Computed values

shorted thin-film capacitor of wurtzite-structured Al$_{0.67}$Sc$_{0.33}$N(0001) with Ti-terminated TiN(111) as top and bottom electrodes, 8 cation planes thick, ordered alloy with zigzag chains of the rarer cation, rock-salt TiN strained to fit the film, abrupt single-domain model, with Hf in place of all the outermost cations at its top interface, polarized toward the top interface; r2SCAN+rVV10 (remark: not checked against measurements); mean out-of-plane polar cation-anion offset in the bulk: 0.50 Å
short-circuited TiN(111)/Hf$_{0.5}$Zr$_{0.5}$O$_{2}$(001)/TiN(111) capacitor with a polar Pca2_1 film and N-terminated electrodes, 6 cation planes thick, ordered alloy, rock-salt TiN strained to fit the film, abrupt single-domain model, polarization counted from cubic fluorite; r2SCAN+rVV10 (remark: not checked against measurements); mean out-of-plane polar cation-anion offset in the bulk: 0.29 Å
short-circuited TiC(111)/HfO$_{2}$(001)/TiC(111) capacitor with a polar Pca2_1 film and C-terminated electrodes, 8 cation planes thick, rock-salt TiC strained to fit the film, single domain, polarization counted from cubic fluorite; r2SCAN+rVV10 (remark: not checked against measurements); mean out-of-plane polar cation-anion offset in the bulk: 0.29 Å